DFT results

When Ni(CH3N(CH3)CH2C(CH3)O)(dmap) adsorbed on Al/Ni-terminated NiAl(110) precovered with 4.9 Al(CH3) per nm² (1.64 nm² cell, dmap: 1-dimethylamino-2-propoxide) is calculated with rev-vdW-DF2 (remark: close to its periodic image, so may depend on the cell's size), the longest Ni–O bond in the adsorbed species is 1.91 Å, the longest C–O bond in the adsorbed species is 1.48 Å, the Ni–N bond length in the adsorbate is 2.11 Å and the longest C–N bond in the adsorbed species is 1.48 Å.